Simulation summary

With r2SCAN meta-GGA, we obtain for LaCu6As2 (space group P4/mmm, tetragonal) (on the lattice of SrCu6As2) a N(E) within ~0.2 eV of EF of 0.329 states/eV per atom.
Calculations on Sn2Si4GeC (space group Pm, monoclinic) (+3.38% shear strain between [001] and [010]) with r2SCAN meta-GGA yield a N(E) within ~0.2 eV of EF of 0.083 states/eV per atom, an E_strain of 4.044 meV atom⁻¹ and a shearing stress of 1.835 GPa.
Calculations on Hf2CAs (space group P6_3/mmc, hexagonal) with HSE06 hybrid DFT yield a N(E) within ~0.2 eV of EF of 0.369 states/eV per atom, an arithmetic mean of the Voigt and Reuss shear moduli of 121.2 GPa, a VRH Young's modulus of 297.7 GPa, an elastic constant C11 of 300.2 GPa, an elastic constant C12 of 95.73 GPa and an elastic constant C13 of 128.6 GPa.
Calculations on Pd4PtSe (space group C2/m) (on the lattice of Pd4PtTe) with AM05 yield a N(E) within ~0.2 eV of EF of 1.193 states/eV per atom.
With HSE06 hybrid DFT, we obtain for Ca3InNSb2 (space group Immm, orthorhombic) a N(E) within ~0.2 eV of EF of 0.050 states/eV per atom.
Calculations on Hf2Pt6B (space group Fm-3m) with GGA-PBEsol yield a N(E) within ~0.2 eV of EF of 1.004 states/eV per atom.
With AM05, we obtain for Y3AgO (space group P4/mbm, tetragonal) a N(E) within ~0.2 eV of EF of 0.754 states/eV per atom.
With WC, we obtain for Ru3Pt2NiAl2 (space group P4/mmm, tetragonal) a N(E) within ~0.2 eV of EF of 0.954 states/eV per atom.
With DFT-LDA, we obtain for ZrTiGeSi3 (space group C2, monoclinic) (+3.6% uniaxial strain along [001]) a N(E) within ~0.2 eV of EF of 0.364 states/eV per atom, an E_strain of 17.13 meV atom⁻¹ and a uniaxial stress (tension positive) of 9.768 GPa.
With GGA-PBEsol, we obtain for MgAl2P2 (space group P6_3/mmc, hexagonal) (on the lattice of MgIn2P2) a N(E) within ~0.2 eV of EF of 0.052 states/eV per atom, an arithmetic mean of the Voigt and Reuss shear moduli of 27.75 GPa, a VRH Young's modulus of 66.61 GPa, an elastic constant C11 of 84.04 GPa, an elastic constant C12 of 20.87 GPa and an elastic constant C13 of 8.17 GPa.
With GGA-PBEsol, we obtain for Mg2Zr2Mn (space group I4/mmm, tetragonal) (-2% uniaxial strain along [110]) a N(E) within ~0.2 eV of EF of 0.762 states/eV per atom, an E_strain of 0.451 meV atom⁻¹ and a uniaxial stress (tension positive) of -0.418 GPa.
Calculations on Eu2NiCuAs2 (space group P-6m2, hexagonal) with rMS-RPBEl yield a N(E) within ~0.2 eV of EF of 2.179 states/eV per atom, a DOS spin polarization near EF of 92.61 % and a maximum local spin moment of 6.498 Bohr magnetons.
Calculations on HgIrF6 (space group R-3, rhombohedral) with GGA-PBEsol yield a N(E) within ~0.2 eV of EF of 0.758 states/eV per atom, a DOS spin polarization near EF of -96.66 %, an arithmetic mean of the Voigt and Reuss shear moduli of 8.17 GPa, a VRH Young's modulus of 22.28 GPa, an elastic constant C11 of 34.01 GPa and an elastic constant C12 of 18.14 GPa.
With r2SCAN meta-GGA, we obtain for InGa3N3Sb (space group Cm, monoclinic) a N(E) within ~0.2 eV of EF of 0.478 states/eV per atom.
Calculations on CoPtNi4 (space group C2/m, monoclinic) with OFR2 yield a N(E) within ~0.2 eV of EF of 1.093 states/eV per atom, a DOS spin polarization near EF of -70.63 % and a maximum local spin moment of 1.824 Bohr magnetons.
With HSE06 hybrid DFT, we obtain for Fe2CoGe (space group P4/mmm) a N(E) within ~0.2 eV of EF of 0.268 states/eV per atom, a DOS spin polarization near EF of -13.20 % and a maximum local spin moment of 3.215 Bohr magnetons.
Calculations on Sn3Si6C (space group Imm2, orthorhombic) with mBEEF (remark: doubtful: the k-mesh, or the interpolation on it, may be too coarse) yield a N(E) within ~0.2 eV of EF of 0.131 states/eV per atom.
Calculations on body-centered cubic aluminum (at 2.5 GPa) with OFR2 yield a N(E) within ~0.2 eV of EF of 0.402 states/eV per atom and an average Fermi velocity of 15.90 10⁵ m/s.
With AM05, we obtain for TiNbBi (space group P4/nmm, tetragonal) a N(E) within ~0.2 eV of EF of 0.586 states/eV per atom.
With GGA-PBEsol, we obtain for Mn2RuInN (space group P4/mmm, tetragonal) a N(E) within ~0.2 eV of EF of 0.806 states/eV per atom, a DOS spin polarization near EF of -7.08 %, a maximum local spin moment of 1.578 Bohr magnetons, a MAE per atom (> 0 for easy axis) of 0.071 meV atom⁻¹, a MCA energy density (+ easy axis, − easy plane) of 0.952 MJ/m³ and an orbital moment of the most magnetic element of 0.020 Bohr magnetons.
With vdW-DF3-opt1, we obtain for niobium monotelluride (NbTe) (space group P6_3/mmc, hexagonal) a N(E) within ~0.2 eV of EF of 0.718 states/eV per atom and an average Fermi velocity of 4.477 10⁵ m/s.
Calculations on V3Al2C2N3 (space group R3m, rhombohedral) (-3% biaxial strain in the (10-10) plane) with GGA-PBEsol yield a N(E) within ~0.2 eV of EF of 0.364 states/eV per atom, an E_strain of 33.33 meV atom⁻¹ and an average in-plane stress (σxx + σyy)/2 (tensile > 0) of -21.46 GPa.
With r²SCAN+D3(BJ), we obtain for VSn2S2Te2Se2 (space group C2/m, monoclinic) a N(E) within ~0.2 eV of EF of 0.421 states/eV per atom, a DOS spin polarization near EF of 17.61 % and a maximum local spin moment of 1.530 Bohr magnetons.
Calculations on CoCu3 (space group P4/nmm, tetragonal) with r²SCAN+rVV10 yield a N(E) within ~0.2 eV of EF of 0.411 states/eV per atom and a DOS spin polarization near EF of -34.84 %.
With TPSS, we obtain for V3Pd2Pt (space group P4/mmm, tetragonal) (+2.4% uniaxial strain along [110]) a N(E) within ~0.2 eV of EF of 0.891 states/eV per atom.
Calculations on PtPd2NiGe4 (space group Pm, monoclinic) (+4.5% uniaxial strain along [001]) with WC yield a N(E) within ~0.2 eV of EF of 0.345 states/eV per atom, an E_strain of 10.47 meV atom⁻¹ and a uniaxial stress (tension positive) of 4.346 GPa.
Calculations on TiCoNi2Ge2 (space group P4mm, tetragonal) with GGA-PBEsol yield a N(E) within ~0.2 eV of EF of 1.125 states/eV per atom, a DOS spin polarization near EF of -25.02 %, an arithmetic mean of the Voigt and Reuss shear moduli of 44.34 GPa, a VRH Young's modulus of 122.0 GPa, an elastic constant C11 of 202.3 GPa and an elastic constant C12 of 131.4 GPa.
With HSE06+D3(BJ), we obtain for 2H-niobium diselenide (+4.5% uniaxial strain along [1-100]) a N(E) within ~0.2 eV of EF of 0.744 states/eV per atom, an E_strain of 18.37 meV atom⁻¹ and a uniaxial stress (tension positive) of 6.627 GPa.
With TPSS, we obtain for MgSc3Ni2 (space group P4/mmm) a N(E) within ~0.2 eV of EF of 0.785 states/eV per atom.
With GGA-PBEsol, we obtain for V2B (space group I4/mcm, tetragonal) (at 10 GPa) a N(E) within ~0.2 eV of EF of 0.592 states/eV per atom.
Calculations on Fe5Pt3 (space group P4/mmm, tetragonal) with DFT-LDA yield a N(E) within ~0.2 eV of EF of 1.075 states/eV per atom, a DOS spin polarization near EF of -46.26 % and a maximum local spin moment of 2.708 Bohr magnetons.
Calculations on UNi4In (space group F-43m, cubic) (+1.5% uniaxial strain along [110]) with GGA-PBEsol yield a N(E) within ~0.2 eV of EF of 1.525 states/eV per atom, a DOS spin polarization near EF of 30.16 %, a maximum local spin moment of 0.300 Bohr magnetons, an E_strain of 1.718 meV atom⁻¹ and a uniaxial stress (tension positive) of 2.485 GPa.